Calculated properties

| compound | space group | case | observed | functional | result |
|---|---|---|---|---|---|
| TiMoN2 | C2/m | - | - | DFT-PBEsol | lowest zone-centre optic mode frequency (negative when imaginary) 87.84 cm⁻¹ |
| ordered AlP0.2As0.4Sb0.4 | R3m, rhombohedral | - | - | PET-MAD-S 1.6 (machine-learned potential) | lowest zone-centre optic mode frequency (negative when imaginary) 42.61 cm⁻¹ |
| MgSr2BaSi2O8 | P-3m1, trigonal | - | - | rigid-ion Morse (force field) | lowest zone-centre optic mode frequency (negative when imaginary) -25.67 cm⁻¹ |
| WMnSi2 | Amm2, orthorhombic | - | - | PET-OMat-S (machine-learned potential) | lowest zone-centre optic mode frequency (negative when imaginary) 182.5 cm⁻¹ |
| ordered AgGa0.5Al0.5O2 | P-6m2, hexagonal | - | - | MACE-MPA-0 (machine-learned potential) | lowest zone-centre optic mode frequency (negative when imaginary) 28.34 cm⁻¹ |
| ZrTe2 | - | two-dimensional structure, strained +1.5% along both in-plane axes | - | revPBE | lowest zone-centre optic mode frequency (negative when imaginary) 94.56 cm⁻¹ |
| hexagonal K3Sb | - | pressure: 1.5 GPa | - | DFT-r2SCAN | lowest zone-centre optic mode frequency (negative when imaginary) 40.71 cm⁻¹ |
| ordered PtCoSi0.5Ge1.5 | Pm, monoclinic | - | - | MACE-MPA-0 (machine-learned potential) | lowest zone-centre optic mode frequency (negative when imaginary) 64.69 cm⁻¹ |
| Na2HCl | P4/mbm, tetragonal | - | - | DFT-PBE | lowest zone-centre optic mode frequency (negative when imaginary) -85.88 cm⁻¹; one-third of the trace of the high-frequency dielectric tensor 2.825 |
| EuGe2-type CaSi2 | - | biaxial ε∥ = -1.5%, (11-20) plane | - | MACE-MPA-0 (machine-learned potential) | lowest zone-centre optic mode frequency (negative when imaginary) 179.2 cm⁻¹ |
| Ge3Si | P-4m2 | +1.5% shear strain between [100] and [001] | - | DFT-PBE | lowest zone-centre optic mode frequency (negative when imaginary) 85.30 cm⁻¹ |
| CuSr2S3 | P-6, hexagonal | - | - | PET-OMat-S (machine-learned potential) | lowest zone-centre optic mode frequency (negative when imaginary) -38.84 cm⁻¹ |
| Cu2InGaO4 | P-3m1 | - | - | DFT (LDA) | lowest zone-centre optic mode frequency (negative when imaginary) 36.21 cm⁻¹ |
| NaRbGeAs2 | Ima2, orthorhombic | - | - | PET-OMat-S (machine-learned potential) | lowest zone-centre optic mode frequency (negative when imaginary) 11.84 cm⁻¹ |
| CaF2-type CoSi2 | - | biaxial ε∥ = +2%, (001) plane | - | GFN1-xTB (tight binding) | lowest zone-centre optic mode frequency (negative when imaginary) 272.9 cm⁻¹ |
| ordered InGa0.5Al0.5O3 | P-6m2, hexagonal | pressure: 9 GPa | - | SevenNet-l3i5 (machine-learned potential) | lowest zone-centre optic mode frequency (negative when imaginary) 88.28 cm⁻¹ |
| Fe3C2Ge | P63/mmc, hexagonal | - | - | PET-OMat-S (machine-learned potential) | lowest zone-centre optic mode frequency (negative when imaginary) 21.68 cm⁻¹ |
| Ag3Bi | Pm-3m | - | - | DFT-PBEsol | lowest zone-centre optic mode frequency (negative when imaginary) 68.22 cm⁻¹ |
| Be2CuH6 | C222 | - | - | PET-MAD-S 1.6 (machine-learned potential) | lowest zone-centre optic mode frequency (negative when imaginary) 155.2 cm⁻¹ |
| stishovite (SiO2) | P42/mnm, tetragonal | - | refractive index 1.812 (crystalline, 6-coordinated Si, at 589 nm, mean over crystal directions if anisotropic), size of the birefringence 0.027 (stishovite, at 589 nm, uniaxial positive); SiO2 (phase not stated): electronic permittivity 2.37 | DFT-r2SCAN | lowest zone-centre optic mode frequency (negative when imaginary) 232.4 cm⁻¹; one-third of the trace of the high-frequency dielectric tensor 3.258; n∞ (orientational average) 1.805; linear birefringence (e-ray index minus o-ray index) 0.047 |
| WCdPb2O6 | Imm2, orthorhombic | - | - | DFT-PBEsol | lowest zone-centre optic mode frequency (negative when imaginary) -79.59 cm⁻¹ |
| TaFePb2O6 | P4/mmm, tetragonal | - | - | PET-OMat-S (machine-learned potential) | lowest zone-centre optic mode frequency (negative when imaginary) -89.46 cm⁻¹ |
| In3ScAl2N6 | P31m | -2.4% uniaxial strain along [11-20], other dimensions held | - | DFT-PBE | lowest zone-centre optic mode frequency (negative when imaginary) 126.7 cm⁻¹ |
| ReSTe | P63mc, hexagonal | - | - | PBE+D3(BJ) | lowest zone-centre optic mode frequency (negative when imaginary) 24.14 cm⁻¹ |